r2SCAN meta-GGA run on tetragonal Mo3 Ta5 in P4/mmm, tetragonal finished: volume = 17.0 Å³ per atom
HSE06 hybrid DFT run on rhombohedral B2 Ge1 Np1 in R-3m, rhombohedral finished: density of states within about 0.4 eV of the Fermi level = 0.286 states/eV per atom, spin polarisation near the Fermi level = 8.71 %, largest spin moment on one atom = 3.481 μB